Task: estimate the PBEsol ΔSCF on r²SCAN+rVV10 geometries result for a Pd atom (bonded to 4 O) of gaseous bis(acetylacetonato)palladium (Pd(acac)2) (gas phase, single molecule) (remark: its lab check passed, but lacked some of these elements; less sure for a transition metal in a compound).
Answer: core-level Pd 3d5/2 binding-energy shift (relative to Pd bonded to 8 C in gaseous PdCp(allyl)) -0.11 eV